DFT results

aqueous equilibrium [Ce(H2O)9]⁴⁺ + C10H12N2O8⁴⁻ ⇌ [Ce(C10H12N2O8)(H2O)2] + 7 H2O, ligand, in any protonation state: ethylenediaminetetraacetate by ωB97M-V/C-PCM//B3LYP-D4 with no outer waters (remark: the same calculation in ωB97M-V/SMD missed its lab check) => base-10 logarithm of the binding constant K at 25 °C 104.3
BH₂ on Mo(321) with 16.2 preadsorbed B atoms per nm², supercell area of 1.11 nm² by rev-vdW-DF2 (remark: the search may have missed a lower arrangement of the layer) => minimum B(ads)-B(surf) bond distance 1.87 Å, nearest-neighbour B_ads–Mo_surf distance 2.29 Å, nearest-neighbour H_ads–Mo_surf distance 1.93 Å, maximum B–H bond distance in the adsorbate 1.36 Å
α-cristobalite SiO₂(101) with 4.9 Q³ silanols/nm², N atom (in C2H9N2Si; bonded to 2 H and Si; accepting an H bond from O, donating an H bond to O) of the adsorbed product of the step O-SiH(NMe2)2* + NH3 → O-SiH(NH2)(NMe2)* + HNMe2 (earlier: SiH(NMe2)3 binds at O-H and loses NMe2 as HNMe2), coverage = 0.61/nm2 by r2SCAN+rVV10 (remark: the product may have lower forms) => distance from N to its nearest bonded H neighbour 1.01 Å, N-H bond length (max) 1.02 Å, bond length d(N-Si) 1.73 Å, H···A distance as acceptor A in O–H···A 1.81 Å, H···acceptor distance of the hydrogen bond donated to O 2.19 Å, vertical distance above the highest heavy atom of the adsorbate-free surface 1.3 Å
monoclinic HfO₂, Sr–Nb defect pair (Sr_Hf–Nb_Hf), charge 0, spin 1/2, about C1 symmetry, nucleus: O with 1 O at 2.08 Å and 4 Hf at 2.19 to 2.46 Å, 2.08 Å from the atom with the most spin by hybrid DFT (HSE06) (remark: this charge is never the stable one) => isotropic ¹⁷O hyperfine constant A_iso -80.5 MHz, anisotropic ¹⁷O hyperfine coupling constant b (A∥ = a + 2b) -69.5 MHz, ¹⁷O quadrupolar coupling constant CQ -6.43 MHz, asymmetry parameter of the electric-field-gradient (EFG) tensor 0.05, spin density integrated over the atom's Voronoi cell 0.424 electrons, net s-electron spin within the atom's projector augmented-wave sphere 0.013 electrons
alpha-Al₂O₃, vacancy–Hf defect pair (V_Al–Hf_Al), energetically preferred configuration in each charge state by DD-r2SCAN (remark: not checked against measurements) => acceptor ionization energy (1-/0) 2.64 eV, pressure coefficient of ε(0/-1) − EV 2 meV/GPa, ∂(E_CBM − ε(0/-1))/∂P 49 meV/GPa
Mg₃CdTe₄ [P4̄3m], Ag at an interstitial site (Agᵢ), ordered alloy by DD-RSH-CAM (remark: a lower state may be missing; the guest may have taken a host atom's site; spin-orbit coupling matters here, and is left out; less sure for a partly filled d or f shell; this method missed its lab check) => charge-state transition level (1-/1+) referenced to the VBM 2.88 eV, charge-state transition level (1-/1+) under the CBM 0.47 eV
orthorhombic Sb₂S₃, As replacing S (As_S), at the 4c position, 3 × Sb at ⟨d⟩ = 2.72 Å by r2SCAN+rVV10 with HSE06 band edges (remark: this method missed its lab check on levels) => zero-phonon line (ZPL) for electron capture at q = 0 1.62 eV, relaxation energy E_rel (electron capture, initial charge 0) 0.32 eV, mean phonon energy ħω for electron capture at q = 0 20 meV, lower bound on the HR factor for electron capture at charge 0 15.9, configuration-coordinate crossing-point barrier for electron capture by the 0 charge state 1.35 eV, PL FWHM (300 K, electron capture, initial charge 0) 0.31 eV
amorphous In-Ga-Zn oxide (In:Ga:Zn = 1:4:1), H atom (neighbours Ga at 1.63 Å (which has 3 O), Ga at 1.82 Å (4 O); nearest O at 2.50 and 2.65 Å) at an O vacancy holding two H (charge +2; as one H on metal and a hydroxyl; the missing O was bonded to 3 Ga and 1 Zn; nearest metals Ga at 1.8 Å, Ga at 2.0 Å, Ga at 2.4 Å, Zn at 2.7 Å and Ga at 3.5 Å) by DFT (r2SCAN) (remark: such values missed their lab check, which had only other elements; a learned potential made the glass) => nuclear quadrupole coupling constant C_Q of ²H 0.083 MHz, EFG tensor asymmetry 0.20
the reaction MoO2Cl2* → MoO2Cl* + Cl* on Si-terminated tetragonal MoSi2(112) precovered with 4.0 N(CH3)2 per nm², 1.24 nm² cell by harmonic transition-state theory on optB88-vdW//rev-vdW-DF2 (remark: the same calculation in rev-vdW-DF2 missed its lab check on clean surfaces' barriers; the surface itself rearranges; it may split as it lands; the saddle has no imaginary mode on a rigid slab; may be too fast, as any rise to the separated fragments isn't counted) => log10 of the forward rate constant in s⁻¹ at 200 °C 11.1, log10 of the forward rate constant in s⁻¹ at 300 °C 11.4, log10 of the forward rate constant in s⁻¹ at 400 °C 11.6
F diffusion along the Σ17 (530)[001] symmetric tilt grain boundary in bcc W by RPBE (remark: the same calculation in r2SCAN missed its lab check) => E_segr vs the solute in its ground-state site in bulk W (<0 = bound) -2.79 eV
bare Al(111), band of the C-H stretch of CH bonded to two C (4 modes per cell) at the reacting site after the step RuCp2 → Ru(C5H5)* + C5H5*, 1.1 nm² cell by DFT-PBEsol (remark: not checked against measurements; the product may have lower forms) => per-cell infrared absorption intensity for light polarized normal to the surface 0.3 km/mol
amorphous Ga-Zn oxide (Ga:Zn = 1:1), Ga atom (neighbours O at 1.81, 1.82, 1.83 and 1.86 Å; nearest metal Zn at 2.81 Å; 2.29 Å from the defect) at interstitial H (charge +1; as a hydroxyl; nearest metals Ga at 2.3 Å, Ga at 2.3 Å, Zn at 2.4 Å, Ga at 2.7 Å and Zn at 3.0 Å) by DFT (r2SCAN) (remark: not checked against measurements; a learned potential made the glass; includes a lasting rearrangement of the glass; without the cell's charged background, about 0.2 eV higher per unit of positive charge; with the core hole its sign may differ) => initial-state gallium 1s core-electron binding energy minus its mean value in the film without defects -0.18 eV, initial-state Ga 1s core-level binding energy shift relative to the same atom in the defect-free structure -0.23 eV
clean AlAs(110), reaction Mg (adatom) + Al (top layer) → Mg (top layer) + Al (adatom) (an adatom's exchange into the top layer), 1.36 nm² cell by r2SCAN+rVV10 (remark: not checked against measurements) => forward activation energy 1.50 eV, Ea,rev 1.39 eV
the gas-phase protolysis Al(NH2)F2 + NH3 → Al(NH2)2F + HF by collision-limit rate theory on PBE0-D3(BJ)//ωB97X-D3(BJ) (remark: the same calculation in ωB97M-V missed its lab check on rates; no saddle was found, and the real rate may be far lower; the pair may be trapped as a complex) => upper-bound log₁₀[k∞(100 °C)/(cm³ molec⁻¹ s⁻¹)] -21.7, upper-bound log₁₀[k∞(200 °C)/(cm³ molec⁻¹ s⁻¹)] -19.0, upper-bound log₁₀[k∞(300 °C)/(cm³ molec⁻¹ s⁻¹)] -17.2, upper-bound log₁₀[k∞(400 °C)/(cm³ molec⁻¹ s⁻¹)] -15.9
bare Cu2O(111), C atom (in C5H8N2; bonded to 2 N, and to O of the surface) of reacted 1,3-dimethylimidazol-2-ylidene (turned into C5H8N2O (with O from the slab, with no bond to the surface)), coverage 0.81 per nm² by r2SCAN ΔSCF on r2SCAN+rVV10 geometries (remark: its lab check passed, but had no case like this; another termination may be more stable; the surface is metastable, as it has a lower form; includes a rearrangement of the slab; other products may be lower; less sure, as electrons probably drifted into a level that the hole pulls down) => binding energy Eb of the carbon 1s level with respect to the vacuum level of the surface without adsorbates (calibrated to one measured line) 293.64 eV
N_O near the a-HfO₂/a-InGaZn₄O₇ interface, site with 1 Ga, 1 In and 2 Zn neighbors in amorphous InGaZn₄O₇, 1.9 Å away from interface 2 by hybrid DFT (HSE06) (remark: one site in one model) => net spin moment of the cell at charge +5 0.00 Bohr magnetons, distance from the N atom to its nearest bonded neighbor, O, in the +5 charge state 1.205 Å, Q(N) from IAO analysis, charge state +5 0.25 e
non-crystalline In–Ga–Zn oxide with [In]:[Ga]:[Zn] = 1:1:4, O atom (bonded to 2 In and 2 Zn; 3.09 Å from the defect) at interstitial H (charge -1; as H on metal; nearest metals Zn at 1.6 Å, Zn at 1.7 Å, In at 2.9 Å, In at 2.9 Å and Zn at 3.0 Å) by DFT (r2SCAN) (remark: not checked against measurements; a learned potential made the glass; usually not the lowest form at this charge; without the cell's charged background, about 0.2 eV higher per unit of positive charge; with the core hole its sign may differ) => initial-state oxygen 1s core-electron binding energy minus its mean value in the film without defects 0.11 eV, initial-state O 1s core-level binding energy shift relative to the same atom in the defect-free structure 0.12 eV
4H-SiC [P6₃mc], O–Ga defect pair (O_C–Ga_Si), 4H polytype, charge +1, on the Si site with 4 C at 1.89 to 1.90 Å and the C site with 4 Si at 1.88 to 1.90 Å, atom: C with 3 Si at 1.85 to 1.88 Å and 1 Ga at 1.94 Å, 1.9 Å from the defect by HSE06 ΔSCF on r2SCAN geometries (remark: such values missed their lab check) => C 1s core-level shift relative to the same site in the perfect crystal 0.04 eV, C 1s core-level binding energy shift relative to the average over C sites in the perfect crystal 0.07 eV
OSG (SiCOH) with a Si-CH₂-Si to Si-O-Si ratio of 1:3 (Si₃₂C₁₆O₄₈H₃₂ cell), reaction Si-O + CH3OH → Si-OCH3 + H-O of one molecule with one Si-O bond, at the top of the barrier, where Si bonded to 3 O and 1 C is attacked and O bonded to 2 Si (bond angle 131°) leaves, for one 1.64 Å bond chosen for a low TS by r2SCAN+rVV10 (remark: the glass is a bond-switching model; the highest of 2 saddles) => partial charge of the attacked silicon from Bader analysis 3.14 e, Bader charge q(O) of the leaving atom -1.54 e, Bader charge on the O atom of the molecule -1.34 e, QTAIM charge of the transferred H atom 0.66 e
amorphous InGaO_x (In/Ga = 2/1), O atom (bonded to 2 In and 1 Ga; 2.76 Å from the defect) at interstitial H (charge -1; as a hydroxyl; nearest metals In at 2.5 Å, Ga at 2.7 Å, In at 2.8 Å, In at 2.8 Å and Ga at 2.9 Å) by DFT (r2SCAN) (remark: such values missed their lab check; a learned potential made the glass; it may ionize in a larger cell; metals trap two of the electrons, and in HSE06 such forms are almost never as stable as charge +1; includes a lasting rearrangement of the glass) => ¹⁷O C_Q 3.98 MHz, EFG tensor asymmetry 0.69
1T-HfS₂ [P3̄m1], Bi replacing S (Bi_S) by r2SCAN+rVV10 with HSE06 band edges (remark: a charge may not be stable; this method missed its lab check on levels) => ZPL position for hole capture by a center of charge -1 1.33 eV, reorganization energy for hole capture by the q = -1 defect 0.40 eV, average phonon energy for hole capture in charge state -1 22 meV, lower bound to the Huang-Rhys S factor for hole capture at a centre in charge state -1 18.1, classical activation barrier to radiationless hole capture at a centre of charge -1 0.55 eV, emission FWHM at room temperature for hole capture in charge state -1 0.35 eV
SnO₂ in the amorphous state, reaction Sn-O + H2O → Sn-OH + H-O of one molecule with one Sn-O bond, representative scissile bond of 2.22 Å, attacked Sn center 7-fold coordinated by O, departing O 3-fold by Sn, angled 113° and 139° from that bond by r2SCAN on r2SCAN+rVV10 geometries (remark: not checked against measurements; a learned potential made the glass; other bonds change too; the search is unsure in glasses with a metal) => energy of the unreacted molecule adjacent to the bond vs. the isolated molecule and guest-free glass 0.89 eV
beta-Ga₂O₃, Mg–Be defect pair (Mg_Ga–Be_Ga), charge -1, spin 1/2, on the Ga site with 4 O at a mean 1.84 Å and the Ga site with 6 O at a mean 2.00 Å, about C1 symmetry, nucleus: O with 1 Be at 1.66 Å and 2 Ga at 1.93 Å, 2.63 Å from the atom with the most spin by DD-PBE0 on HSE06 geometries => isotropic ¹⁷O hyperfine constant A_iso -5.57 MHz, anisotropic ¹⁷O hyperfine coupling constant b (A∥ = a + 2b) -7.52 MHz, ¹⁷O quadrupolar coupling constant CQ 4.76 MHz, spin density integrated over the atom's Voronoi cell 0.042 electrons
CdTe, Sn replacing Cd (Sn_Cd), energetically preferred configuration in each charge state by DFT (r2SCAN) (remark: not checked against measurements) => V_rel (q = 0) 20.3 Å³, formation energy sensitivity to equibiaxial tensile strain in the (001) plane for the defect with charge 0, ∂E_form/∂ε -33 meV/%, strain derivative of the defect formation energy under uniaxial tension along [110], charge state 0 -17 meV/%
reaction TiCp2* + H* → Ti(Cp)* + CpH* on Si/Ti-terminated C54-TiSi2(131) (axes a < b < c) by harmonic transition-state theory on RPBE//rev-vdW-DF2 (remark: only an estimate, as no saddle converged) => log10 of the reverse rate constant in s⁻¹ at 300 °C, per site at unit coverages 1.7
AlN, Au replacing Al (Au_Al), defect charge -1, electron spin 1/2, point symmetry close to C_3v by r2SCAN on HSE06 geometries => total aluminum spin population 0.03 electrons, total gold spin population 0.38 electrons, total nitrogen spin population 0.60 electrons
rock-salt MgO supercell with 6 of its 16 Mg atoms replaced by Be, P1, one SQS, σij = 0, pseudocubic frame with a ≤ b ≤ c by r2SCAN+rVV10 (remark: not checked against measurements; the rock-salt cell is probably only metastable; the rock-salt cell is far from its ideal form) => maximum deviation of the cell angles from 90° 7.0 deg
non-crystalline In–Ga–Zn oxide with [In]:[Ga]:[Zn] = 2:1:2, Zn atom (bonded to 3 O; to 4 O without the defect; 1.54 Å from the defect) at an O vacancy with one H 2.2 Å away (charge -1; as H on metal; the missing O was bonded to 1 In and 3 Zn; the metals nearest to the vacant site are Zn at 1.5 Å, In at 1.9 Å, Zn at 2.4 Å, Zn at 2.5 Å and Zn at 3.7 Å) by LAK on r2SCAN geometries (remark: such values missed their lab check; a learned potential made the glass; metals trap two of the electrons, and in HSE06 such forms are almost never as stable as charge +1) => ⁶⁷Zn quadrupole coupling constant (C_Q) 12.6 MHz
O-site F dopant in amorphous InGaZnO (In/Ga/Zn = 1/1/2), where the host O had one 1.83 Å bond to Ga and three bonds to Zn of 1.95, 1.97 and 2.05 Å by HSE06 (relaxed in HSE06) (remark: a learned potential made the glass; not checked against measurements; one site in one model) => Fermi level, counted upwards from the conduction band minimum, at which the ion takes two electrons and parts into a neutral O vacancy and a distant ion (charge +1) 0.29 eV
non-crystalline In–Ga–Zn oxide with [In]:[Ga]:[Zn] = 3:1:1, In atom (bonded to 4 O; to 5 O without the defect; 2.41 Å from the defect) at an O vacancy with one H 2.2 Å away (charge -1; as H on metal; the missing O was bonded to 2 In and 1 Zn; the metals nearest to the vacant site are In at 1.6 Å, Zn at 1.7 Å, In at 2.4 Å, Ga at 3.3 Å and In at 3.5 Å) by DFT (r2SCAN) (remark: such values missed their lab check, which had only other elements; a learned potential made the glass; it may ionize in a larger cell; metals trap two of the electrons, and in HSE06 such forms are almost never as stable as charge +1) => ¹¹⁵In C_Q 362 MHz, EFG tensor asymmetry 0.33
Si–N bond cleavage in water of the SiRN model cluster Si(SiH₃)₃–NHSiH₃ by HF₂⁻, associative pathway, 3 additional explicit waters, etchant concentration 1 mol/L by ωB97M-V/C-PCM//B3LYP-D4 (remark: this method missed its lab check; ωB97M-V's Si-N barriers are far below those from measured etch rates) => Gibbs free energy of activation ΔG‡ at 25 °C for the greatest climb from the reactants or any previously reached minimum 53.2 kJ mol⁻¹, log10 of the reaction rate per bond in 1/s from the Eyring equation at 25 °C with 1 M etchant 3.5
one added water molecule (whole or as two hydroxyls) in amorphous Ga-Zn oxide (Ga:Zn = 1:2), at a site beside a void where it rests at charge 0 as two hydroxyls, with O bonded to Ga at 1.86 Å, Ga at 1.88 Å, and O bonded to Zn at 2.01 Å, Zn at 2.06 Å, Zn at 2.07 Å, Fermi level at the conduction band minimum, against water vapour by hybrid DFT (HSE06) (remark: a learned potential made the glass; not checked against measurements, and a related check on crystals missed; without dispersion; one site in one model; includes a lasting rearrangement of the glass) => formation energy in charge state 0 -1.09 eV